Computed values

Crystal; Symmetry; Case; Theory; Remark; Result
amorphous indium gallium zinc oxide with an atomic ratio of In:Ga:Zn = 2:1:2; -; "H atom (neighbours Ga at 1.75 Å (which has 4 O), In at 1.77 Å (4 O); nearest O at 2.40 and 2.52 Å) at interstitial H (charge -1; as H on metal; nearest metals Ga at 1.7 Å, In at 1.8 Å, Zn at 3.0 Å, In at 3.0 Å and Zn at 3.1 Å)"; r2SCAN; "such values missed their lab check, which had only other elements; a learned potential made the glass; usually not the lowest form at this charge; includes a lasting rearrangement of the glass"; "quadrupole coupling C_Q of ²H 0.085 MHz; field-gradient asymmetry η 0.14"
SiClI(ads) → SiI(ads) + Cl(ads) on HfSi(210) (Si termination, b < c < a setting); -; -; harmonic transition-state theory on rev-vdW-DF2; this method missed its lab check on barriers; "log10 of the forward rate constant in s⁻¹ (200 °C) 11.6; log10 of the forward rate constant in s⁻¹ (300 °C) 11.8; log10 of the forward rate constant in s⁻¹ (400 °C) 11.9; log10 of the backward rate constant in s⁻¹ (300 °C, per site at unit coverages) 9.6"
Br-terminated Ge(100)-(2×1) (one Br per dimer atom); -; etch step (*Ge)2(*GeBr)GeBr + H(g) → (*Ge)(*GeBr)GeHBr + *Ge• (H• breaking the Ge-Ge back bond), supercell cross-section 1.28 nm²; r2SCAN+rVV10; "this method missed its lab check on barriers; for an etchant aimed at that atom, though a free one may go elsewhere; no saddle was found; semilocal DFT tends to lower or remove radicals' barriers; the barrier from the intact adsorbed state is unknown"; activation barrier (from the start of the path) 0.00 eV
4H-SiC; P63mc; Be on Si's site next to Ga on Si's site, 4H polytype, charge 0, spin 1/2, on the hexagonal site of Si and the hexagonal site of Si, about C1 symmetry, nucleus: C with 1 Be at 1.83 Å, 2 Si at 1.84 to 1.86 Å and 1 Ga at 2.09 Å, 3.1 Å from the atom with the most spin; r2SCAN on HSE06 geometries; "not fully relaxed; probably depends on the cell's size"; net spin on the atom (in its Voronoi cell) 0.064 electrons
amorphous indium zinc oxide with an atomic In:Zn ratio of 1:1; -; "Zn atom (bonded to 4 O; 3.24 Å from the defect) at an O vacancy holding two H (charge 0; as two H on metals; the missing O was bonded to 3 In and 1 Zn; nearest metals Zn at 1.9 Å, In at 2.1 Å, In at 2.2 Å, In at 2.8 Å and In at 3.0 Å)"; LAK on r2SCAN geometries; "such values missed their lab check; a learned potential made the glass"; quadrupole coupling C_Q of ⁶⁷Zn -17.0 MHz
amorphous indium zinc oxide with an atomic In:Zn ratio of 1:5; -; "Zn atom (bonded to 4 O; 3.21 Å from the defect) at an O vacancy holding one H (charge -1; as H on metal; the missing O was bonded to 4 Zn; nearest metals Zn at 1.7 Å, Zn at 1.8 Å, Zn at 1.9 Å, Zn at 2.1 Å and Zn at 3.2 Å)"; r2SCAN; "not checked against measurements; a learned potential made the glass; it may ionize in a larger cell; metals trap two of the electrons, and in HSE06 such forms are almost never as stable as charge +1; without the cell's charged background, about 0.2 eV higher per unit of positive charge; with the core hole its sign may differ"; "initial-state Zn 1s binding-energy shift (relative to its element's mean in the defect-free film) 0.10 eV; initial-state Zn 1s binding-energy shift (relative to the same atom without the defect) -0.02 eV"
amorphous indium gallium oxide with an atomic In:Ga ratio of 1:5; -; "O atom (bonded to 3 Ga; 2.62 Å from the defect) at interstitial H (charge -1; as a hydroxyl; nearest metals Ga at 2.3 Å, Ga at 2.5 Å, Ga at 2.6 Å, Ga at 2.7 Å and Ga at 2.7 Å)"; LAK on r2SCAN geometries; "such values missed their lab check; a learned potential made the glass; metals trap two of the electrons, and in HSE06 such forms are almost never as stable as charge +1; includes a lasting rearrangement of the glass"; quadrupole coupling C_Q of ¹⁷O 7.00 MHz
amorphous phase of GeSe; -; reaction Ge-Ge + HCl → Ge-Cl + H-Ge of one molecule with one Ge-Ge bond, one 2.6 Å target bond screened for a low TS, attacked Ge coordinated by 3 Se and 1 Ge, leaving Ge coordinated by 2 Se and 1 Ge at 92° and 93° to the bond; PBE0-D3(BJ) on r2SCAN+rVV10 geometries; "not checked against measurements; a learned potential made the glass"; energy of the molecule beside the bond before it reacts (relative to the free gas and the empty glass) -0.06 eV
As vacancy close to the interface between Al2O3 and the cation-terminated (001) surface of In0.5Ga0.5As; -; 7.9 Å beneath interface 1 in In0.5Ga0.5As, upper cation-terminated (001) In0.5Ga0.5As–Al2O3 interface; HISS; "one site in one model; one charge is only metastable; the same calculation in HSE06 missed its lab check"; "transition level above valence band of In0.5Ga0.5As (+1/0) 0.97 eV; transition level above valence band of In0.5Ga0.5As (+1/-1) 0.95 eV; transition level above valence band of In0.5Ga0.5As (0/-1) 0.94 eV; transition level above valence band of In0.5Ga0.5As (-1/-2) 1.39 eV"
β-phase Si3N4 (0001) surface with areal densities of 6.0 NH2/nm² and 6.0 NH/nm²; -; band of the symmetric N-H stretch of weakly hydrogen-bonded NH2 bonded to Si (2 modes per cell) at the reacting site after the step N-H* + HfBr4 → N-HfBr3* + HBr, supercell cross-section 1.5 nm²; r2SCAN+rVV10; "not checked against measurements; the product may have lower forms"; infrared intensity (per cell, field normal to the surface) 29 km/mol
N2H4* → NH2NH* + H* step on iridium(111) carrying 2.5 preadsorbed N,N'-dimethylacetamidinate (Me-amd) ligands per nm²; -; 1.61 nm² cell, Me-amd: N,N'-dimethylacetamidinate; harmonic transition-state theory on rev-vdW-DF2; "this method missed its lab check on clean surfaces' barriers; any barrier to entering the layer is left out"; log10 of the reaction probability per collision from the gas (300 °C, if the layer doesn't block it) 0.0
SiO2(101) (α-cristobalite, single SiOH: 4.9 nm⁻²); -; "O atom (in CH3O3Zn; bonded to O and Zn; accepting an H bond from O) of the adsorbed product of the step O-ZnMe* + O3 → O-Zn(OOOMe)* (earlier: ZnMe2 binds at O-H and loses Me as CH4), adsorbed at an areal density of 0.61/nm²"; r2SCAN on r2SCAN+rVV10 geometries; the product may have lower forms; Bader charge of O (ground state) -0.58 e
gaseous NbOBr; -; name: bromooxoniobium; binary-encounter-Bethe (BEB) theory on G0W0 levels//ωB97X-D3(BJ); not checked against measurements; "electron-impact ionization rate coefficient (Maxwellian electrons, kT = 2 eV) 6.8e-16 m³/s; electron-impact ionization rate coefficient (Maxwellian electrons, kT = 3 eV) 4.4e-15 m³/s; electron-impact ionization rate coefficient (Maxwellian electrons, kT = 5 eV) 2.3e-14 m³/s; electron-impact ionization rate coefficient (Maxwellian electrons, kT = 10 eV) 9.9e-14 m³/s"
hydroxylated β-Ga2O3(010), with 5.8 terminal OH and 5.8 bridging OH per nm²; -; "reaction O-InCl2* + H2O → O-InCl(OH)* + HCl (co-reactant's ligand exchange; following O-H* + InCl3 → O-InCl2* + HCl; the grafted In is bonded to one O and two OH of the surface), 1.37 nm² cell"; rev-vdW-DF2//r2SCAN+rVV10; "r2SCAN+rVV10 missed its lab check on barriers; the barrier may be largely the molecule's release from another site"; "activation barrier (from the adsorbed state) 1.01 eV; transition-state energy (relative to the separated reactants) 0.27 eV; reverse barrier (from the adsorbed products) 0.24 eV; overall barrier (largest rise from any state to a later one, desorption included) 1.12 eV"
reaction [Ru(NO3)2(H2O)4]⁺(aq) ⇌ [Ru(NO3)2(OH)(H2O)3](aq) + H⁺(aq); -; ligand, in any protonation state: nitrate; ωB97M-V/SMD//B3LYP-D4 with 12 explicit outer waters; "this method missed its lab check; the method's mean absolute error on like measurements is 1.6 log units"; "pKa at 25 °C 1.7; standard Gibbs energy of reaction at 25 °C 9.7 kJ/mol"
monoclinic ZrO2; -; C–Sr complex (C_O–Sr_Zr), charge -1, spin 1/2, on the O site with 3 Zr at a mean 2.09 Å, about C1 symmetry, nucleus: O with 3 Zr at 2.04 to 2.16 Å, 2.73 Å from the atom with the most spin; HSE06; -; "principal ¹⁷O hyperfine value (smallest in size) -4.65 MHz; principal ¹⁷O hyperfine value (middle in size) -5.05 MHz; principal ¹⁷O hyperfine value (largest in size) -16.7 MHz; core-polarization part of the isotropic ¹⁷O hyperfine coupling 3.00 MHz"